First-principles data

| compound | space group | theory | d_min(Zr–any atom) [Å] |
|---|---|---|---|
| monoclinic ZrO2 | P21/c | DFT-r2SCAN | 2.054 |